K2SrThSe4 (space group P2/m), As substituting for Se (next to 3 K, 2 Sr and 1 Th), 1 in 16
functional: RS-DDH
theoretical HOMO-LUMO gap: 1.621 eV
net spin magnetisation per cell: 1 μB
maximum local spin moment: 0.571 μB

Sr2ZnWO6 (space group I4/m), Sc substituting for Sr, 1 in 6
functional: DFT-HSE06
theoretical HOMO-LUMO gap: 0.000 eV
net spin magnetisation per cell: 1 μB
maximum local spin moment: 0.222 μB